r2SCAN gives MgZnO$_2$(Pmc21):Mo_Zn 12.5%, 2.6×10²¹ cm⁻³ (ordered alloy, periodic array of neutral dopants, at the undoped r2SCAN lattice, site symmetry m, no spin-orbit coupling) (remark: not checked against measurements; the host is distorted throughout the cell; another form is close in energy, and other methods may prefer it; the valence band edge is ill-defined) a shift on doping of the lowest level into which the valence band edge splits (majority spin) of -0.535 eV, a spectral weight of the lowest level into which the valence band edge splits (majority spin) of 14 %, a shift on doping of the second-lowest level into which the valence band edge splits (majority spin) of -0.072 eV and a spectral weight of the second-lowest level into which the valence band edge splits (majority spin) of 38 %.
LAK on r2SCAN geometries predicts that GaN (P63mc) with Bi on 2.78% of the N sites (1.2×10²¹ cm⁻³) (periodic array of neutral dopants, at the undoped r2SCAN lattice, no spin-orbit coupling) (remark: not checked against measurements) has a shift on doping of the lowest level into which the valence band edge splits of -0.144 eV, a spectral weight of the lowest level into which the valence band edge splits of 79 %, a shift on doping of the second-lowest level into which the valence band edge splits of 1.487 eV and a spectral weight of the second-lowest level into which the valence band edge splits of 13 %.
HSE06 on r2SCAN geometries predicts that GaP (F-43m) with 6.25% of the P atoms replaced by Si (1.5×10²¹ cm⁻³) (periodic array of neutral dopants, at the undoped r2SCAN lattice, no spin-orbit coupling) (remark: not checked against measurements) has a shift on doping of the lowest level into which the valence band edge splits of -0.807 eV, a spectral weight of the lowest level into which the valence band edge splits of 10 %, a shift on doping of the second-lowest level into which the valence band edge splits of 0.283 eV and a spectral weight of the second-lowest level into which the valence band edge splits of 89 %.